First-principles data

formula  symmetry  system  theory  result
La6InAgZn4  I4/mmm  +2.4% uniaxial strain along [001]  DFT-PBEsol  lowest q = 0 optical phonon frequency ν_opt (minus sign if imaginary) 27.81 1/cm
Sc2RuMg  #123  at 1.5 GPa  DFT-r2SCAN  lowest q = 0 optical phonon frequency ν_opt (minus sign if imaginary) 141.0 1/cm
RbKAuBi  #11  -  BEEF-vdW  lowest q = 0 optical phonon frequency ν_opt (minus sign if imaginary) 24.73 1/cm
Pb2STe  #166  at 2 GPa  r2SCAN+rVV10  lowest q = 0 optical phonon frequency ν_opt (minus sign if imaginary) 56.41 1/cm
SrNiZnGa  #160  -  BEEF-vdW  lowest q = 0 optical phonon frequency ν_opt (minus sign if imaginary) 76.44 1/cm
NaLiCdO2  #12  -  DFT-r2SCAN  lowest q = 0 optical phonon frequency ν_opt (minus sign if imaginary) 49.73 1/cm
Y2NBi  #129  -1% biaxial strain in the (110) plane  DFT-PBEsol  lowest q = 0 optical phonon frequency ν_opt (minus sign if imaginary) 49.73 1/cm
Au3Sn  #59  -  DFT-HSE06  lowest q = 0 optical phonon frequency ν_opt (minus sign if imaginary) 23.72 1/cm
BaGa2Se4  #87  -  DFT-r2SCAN  lowest q = 0 optical phonon frequency ν_opt (minus sign if imaginary) -52.87 1/cm
SrCa2Zn  #123  -  DFT-HSE06  lowest q = 0 optical phonon frequency ν_opt (minus sign if imaginary) 56.35 1/cm
AgH4MoNSe4  I-4  -  PET-OMAD-S+D3(BJ) (machine-learned potential)  lowest q = 0 optical phonon frequency ν_opt (minus sign if imaginary) -210.6 1/cm
MoPt2-type VNi2  -  -  DFT-HSE06  lowest q = 0 optical phonon frequency ν_opt (minus sign if imaginary) 180.6 1/cm
KGeO2H  #63  -  SevenNet-0 (machine-learned potential)  lowest q = 0 optical phonon frequency ν_opt (minus sign if imaginary) 37.00 1/cm
CSe  #62  -  rVV10  lowest q = 0 optical phonon frequency ν_opt (minus sign if imaginary) -60.96 1/cm
Zn2Si  #225  -  DFT (LDA)  lowest q = 0 optical phonon frequency ν_opt (minus sign if imaginary) 135.7 1/cm
NaO3  #4  -  MACE-MPA-0 (machine-learned potential)  lowest q = 0 optical phonon frequency ν_opt (minus sign if imaginary) 54.74 1/cm
Ag2CdGeS4  #121  on the lattice of Ag2CdSnS4  DFT-r2SCAN  lowest q = 0 optical phonon frequency ν_opt (minus sign if imaginary) 40.41 1/cm
HfTiInAl  #99  -  PET-OMat-S (machine-learned potential)  lowest q = 0 optical phonon frequency ν_opt (minus sign if imaginary) 86.20 1/cm
K2NaBi  #194  -3% biaxial strain in the (0001) plane  MACE-MPA-0 (machine-learned potential)  lowest q = 0 optical phonon frequency ν_opt (minus sign if imaginary) 31.69 1/cm
TiNbWRu  #47  -  MACE-MPA-0 (machine-learned potential)  lowest q = 0 optical phonon frequency ν_opt (minus sign if imaginary) 139.3 1/cm
AuAg4Sn  C2/m  -  PET-OMat-S (machine-learned potential)  lowest q = 0 optical phonon frequency ν_opt (minus sign if imaginary) 48.26 1/cm
NiRu3Co4  #21  -  PET-OMat-S (machine-learned potential)  lowest q = 0 optical phonon frequency ν_opt (minus sign if imaginary) 107.8 1/cm
CuGaSnSe4  I-4  -  DFT-PBEsol  lowest q = 0 optical phonon frequency ν_opt (minus sign if imaginary) 66.19 1/cm; directionally averaged lattice thermal conductivity κ_L at room temperature 4.213 W/m-K; phonon thermal conductivity perpendicular to the c-axis at room temperature 3.976 W/m-K; lattice thermal conductivity parallel to c (300 K) 4.687 W/m-K; isotopically pure lattice thermal conductivity κ_pure at room temperature, averaged over x, y and z 4.288 W/m-K
Ti4ZrN4  I4/m  -1.5% biaxial strain in the (001) plane  GFN1-xTB (tight binding)  lowest q = 0 optical phonon frequency ν_opt (minus sign if imaginary) 203.0 1/cm